When CoNi₃Ag₂Sn₂ [Pm] is calculated with GGA-PBE, the calculated density is 9.463 g/cm^3, the mean NN distance is 2.637 Å, the cell parameter a is 4.690 Å, the b is 4.429 Å, the c-axis length is 5.814 Å and the conventional-cell β is 90.11 deg.